First-principles data

formula; symmetry; system; functional; remark; result
amorphous InGaZnO_x (In/Ga/Zn molar ratio 3/1/2); -; "O atom (bonded to 1 In, 1 Ga and 2 Zn; 3.12 Å from the defect) at an O vacancy holding one H (charge +1; as H on metal; the missing O was bonded to 2 In, 1 Ga and 1 Zn; nearest metals Zn at 1.8 Å, In at 2.0 Å, In at 2.1 Å, Ga at 2.8 Å and Ga at 3.5 Å)"; HSE06 on r²SCAN geometries; "such values missed their lab check; a learned potential made the glass; the sign means little, as η is near 1"; quadrupole coupling C_Q of ¹⁷O -3.00 MHz
wurtzite GaN with Y on 16.7% of the cation sites; -; stress-free, one quasi-random Ga40Y8N48 cell, single domain; HSE06 hybrid DFT; not checked against measurements; "piezoelectric constant e33 1.34 C/m²; piezoelectric constant e31 -0.56 C/m²; piezoelectric constant e15 -0.33 C/m²; piezoelectric constant e31,f of a clamped film -1.09 C/m²"
methyl-functionalized amorphous SiO₂ (model of SiOCH) with 2.8 Si-CH₃/nm² and 1.4 OH/nm²; -; "reaction O-[C3H9Si]* + Si2Cl6 → O-Si(SiCl3)Cl2* + [C3H9Si]Cl at a full inhibitor layer of (dimethylamino)trimethylsilane (bound by SiMe3(NMe2) + H* → SiC3H9* + C2H7N; 0.7 per nm²), 1.45 nm² cell, gas at 10 Pa"; transition-state theory on rev-vdW-DF2//r²SCAN+rVV10; "not checked against measurements; an unconfirmed saddle; one patch of a glass that a learned potential made; the slab may have a lower form; with estimated vibrations"; "log10 of the net rate per site in s⁻¹, ignoring competing reactions (250 °C) -20.5; log10 of the net rate per site in s⁻¹, ignoring competing reactions (400 °C) -16.3; log10 of the net rate per site in s⁻¹, ignoring competing reactions (550 °C) -13.6"
w-MgS with a 180° domain wall on (101̄0); -; the zigzag inversion boundary IDB*, at -3% biaxial strain across the polar axis; r²SCAN+rVV10; -; "mean bond length of Mg (inside a domain) 2.419 Å; mean bond length of Mg (at the wall) 2.412 Å; mean bond length of Mg (at the moving wall's transition state) 2.395 Å"
ZrB₂; P6/mmm; interstitial Al (Alᵢ) diffusion; r2SCAN meta-GGA; -; "magnetic moment of Al (in the lowest state) 0.0 μB; relaxation volume (in the lowest state) 24.0 Å³; shortest Al-B distance (in the lowest state) 2.05 Å; shortest Al-Zr distance (in the lowest state) 2.63 Å"
N at a subsurface interstitial site of Al-terminated RuAl(100); -; 1.4 N atoms/nm², most stable site 2.15 to 4.3 Å deep; BEEF-vdW on rescaled rev-vdW-DF2 geometries; the same calculation in rev-vdW-DF2 missed its lab check on pure metals; "absorption energy (N taken from gaseous NH3 minus 3/2 H2, negative if exothermic) 1.57 eV; energy relative to N on the surface 1.26 eV"
Ta in place of one Pd atom 4.5 Å below the Pd(111) surface; -; -; rev-vdW-DF2; -; "height of Ta above the clean surface's top atoms -4.48 Å; displacement of Ta from the lattice site 0.03 Å; distance from Ta to the nearest Pd 2.71 Å; Bader charge of Ta 1.57 e; largest displacement of a host atom 0.04 Å"
the aqueous cleavage of the Ge-Si bond of Ge(GeH3)2(OH)-SiH3 (a cluster model of SiGe) by HF2⁻; -; 3 further explicit waters, etchant at 1 mol/L, direct path with no adduct; r²SCAN-D4/SMD//B3LYP-D4; "this method missed its lab check; ωB97M-V's barriers for Ge and SiGe are far above those from measured etch rates"; "Gibbs energy barrier at 25 °C (largest rise from the reactants or any minimum reached first) 140.7 kJ/mol; log10 of the Eyring rate per bond in s⁻¹ (25 °C, 1 mol/L of etchant) -11.9"
the reaction CHCHC(C)O* → CCHC(C)O* + H* on Mo(321); -; -; harmonic transition-state theory on r²SCAN+rVV10//rev-vdW-DF2; the same calculation in rev-vdW-DF2 missed its lab check on barriers; "log10 of the forward rate constant in s⁻¹ (200 °C) 8.8; log10 of the forward rate constant in s⁻¹ (300 °C) 9.6; log10 of the forward rate constant in s⁻¹ (400 °C) 10.2; log10 of the backward rate constant in s⁻¹ (300 °C, per site at unit coverages) 5.1"
a-InGaZnO₄ (low density, 4.75 g/cc); -; "In atom (neighbours O at 2.05, 2.06, 2.12, 2.19 and 2.32 Å; nearest metal Ga at 3.19 Å; 4.32 Å from the defect) at an O vacancy (charge +1; the missing O was bonded to 1 In and 2 Ga; nearest metals In at 1.8 Å, Ga at 1.8 Å, Ga at 2.8 Å, Ga at 3.2 Å and Zn at 3.6 Å)"; LAK on r²SCAN geometries; "a learned potential made the glass; this form is never the stable one in HSE06"; "net s spin on the atom (in its PAW sphere) 0.003 electrons; net p spin on the atom (in its PAW sphere) 0.003 electrons; net d spin on the atom (in its PAW sphere) 0.001 electrons"
Os; P63/mmc; free-standing 1.1 nm thick (11-20) film, 8 atomic layers; PBEsol on rescaled r²SCAN geometries; "the relaxation wasn't fully converged; functionals differ widely on its moments"; density of states at the Fermi level 1.10 states/(eV atom)
electron-impact fragmentation of MoOCl₃ gas into the cation MoOCl₂⁺ and the atomic anion Cl⁻; -; -; r²SCAN-D4//ωB97X-D3(BJ); not checked against measurements; thermochemical threshold energy at 0 K 8.97 eV
Si(001)-(2×1):Cl surface, apart from the reacting sites; -; reaction SiH2I2(g) → SiH2I* + I* (dissociative adsorption) at the two atoms of one dimer (bare Si and bare Si), 2.36 nm² cell; RPBE//r²SCAN+rVV10; not checked against measurements; "adsorption energy before reaction (negative if bound) -0.10 eV; reaction energy (from the separated reactants to the product) -1.16 eV"
gallium–germanium neutral-atom pair in isolation; -; lowest electronic state found, head-on collision, by centre-of-mass energy; scalar-relativistic LDA; not checked against measurements; "distance of closest approach (at 1000 eV) 0.574 Å; distance of closest approach (at 3000 eV) 0.3999 Å"
gaseous Nb(O)H2; -; name: dihydridooxoniobium; B2GP-PLYP-D3(BJ)//ωB97X-D3(BJ); "not checked against measurements; a ground state's spin is unsure"; adiabatic ionization energy (the cation is rearranged) 7.81 eV
monoclinic HfO2(001) on amorphous SiO2; -; "O atom (bonded to 1 Si at 1.66 Å and 1 Hf at 1.98 Å with an angle of 104°; 2.1 Å from the defect's centre; 0.7 Å into the amorphous SiO2 from the interface) at interstitial H (charge -1; 2.3 Å into the amorphous SiO2 from the interface) in a stack"; PBEsol ΔSCF on HSE06 geometries; "atoms' shifts narrowly missed their lab check; one small model of the interface; includes a wider rearrangement of the stack; atoms move off their sites"; "core-level O 1s binding-energy shift (relative to the same atom without the defect) -2.70 eV; initial-state part of the O 1s shift (relative to the same atom without the defect) -1.84 eV; final-state (screening) part of the O 1s shift (relative to the same atom without the defect) -0.86 eV"
β-Si₃N₄(0001) slab carrying 6.0 OH and 6.0 NH surface groups per nm²; -; "MoCl5 adsorbed on a full inhibitor layer of (dimethylamino)trimethylsilane (bound by SiMe3(NMe2) + H* → SiC3H9* + C2H7N; 2.0 per nm²), 1.50 nm² cell"; r²SCAN+rVV10; the slab has a lower form; "shortest distance from the molecule's Cl to an inhibitor's H 2.80 Å; height of the precursor's Mo above the undisturbed layer's top heavy atom 2.3 Å; net Bader charge of the adsorbed molecule -0.07 e"
W-substituted SnO₂ (P42/mnm, 2.08% of the Sn sublattice, dopant concentration 5.7×10²⁰ cm⁻³); -; periodic array of neutral dopants, at the undoped r2SCAN lattice, no spin-orbit coupling; TASK on r²SCAN geometries; "the same calculation in HSE06 missed its lab check; dopant states pin the Fermi level, so the carrier count is an estimate"; "optical effective mass along c (undoped host with as many electrons in rigid bands) 0.304 m_e; optical effective mass perpendicular to c (undoped host with as many electrons in rigid bands) 0.368 m_e"
SiH₂N(C(CH₃)(NCH₃))(CH₃)(ads) on Ru(101̄1); -; -; rev-vdW-DF2; some starts fell apart, so it may be short-lived; "N-Si bond length within the adsorbate 1.84 Å; longest Si-H bond length within the adsorbate 1.89 Å"
CH₃ adsorbed on the Hf/N termination of HfN(100); -; -; detailed balance with unit sticking on RPBE//rev-vdW-DF2; "the same calculation in rev-vdW-DF2 missed its lab check on binding energies; the program warned about an electronic state"; "log10 of the desorption rate constant in s⁻¹ (200 °C) -6.9; log10 of the desorption rate constant in s⁻¹ (300 °C) -3.1; log10 of the desorption rate constant in s⁻¹ (400 °C) -0.4"
3C-SiC; -; substitutional Fe impurity at the Si site (Fe_Si), charge -1, 5 unpaired electrons, no free-carrier scattering; r²SCAN + T-matrix and Boltzmann transport; "this method missed its lab check on dopants that give free carriers; the defect's scattering is probably a little low; leaves out scattering by the defect's spin or reorientation; may not be converged in the phonon mesh"; "lattice thermal conductivity at 300 K (1e17 defects/cm³) 504 W/(m K); lattice thermal conductivity at 300 K (1e18 defects/cm³) 493 W/(m K); lattice thermal conductivity at 300 K (1e19 defects/cm³) 424 W/(m K); lattice thermal conductivity at 300 K (1e20 defects/cm³) 264 W/(m K); lattice thermal conductivity at 300 K (1e21 defects/cm³) 129 W/(m K)"
monoclinic Ga₂O₃; -; complex formed by a substitutional C impurity at the O site and a substitutional N impurity at the O site (C_O–N_O), charge +1, on the O site with 3 Ga at 1.84 to 1.94 Å; r2SCAN meta-GGA; such values missed their lab check; "initial-state O 1s binding-energy shift from the perfect crystal (mean over 2 atoms 4.3 Å from the defect's centre) 0.58 eV; initial-state O 1s binding-energy shift from the perfect crystal (mean over 2 atoms 5.3 Å from the defect's centre) 0.52 eV"
Ni₂Si; Pnma; V_Ni–V_Si complex; RPBE; the same calculation in r2SCAN missed its lab check on diffusion in compounds; effective formation energy (stoichiometric crystal at 300 °C) 1.59 eV
amorphous Si₄₀C₄₄H₆₀ (SiC:H, [H] = 42 at.%); -; reaction Si-C + NH3 → Si-NH2 + H-C of one molecule with one Si-C bond, at one 1.92 Å bond picked for a low transition state, with the attacked Si bonded to 1 H and 3 C, and the leaving C to 4 Si at angles of 82°, 110° and 130° to the bond; PBE0-D3(BJ) on r²SCAN+rVV10 geometries; "the glass is a bond-switching model; the molecule falls apart with no barrier"; theoretical gap of the cell at Γ (in the product) 4.51 eV